HSE06 predicts that Mg replacing Al next to the Al vacancy in rhombohedral perovskite lanthanum aluminium oxide (remark: the host may rearrange around Mg_Al–v_Al(+2); a level of Mg_Al–v_Al may be missing; shallow levels aren't counted) has a most positive stable charge state of 2 e.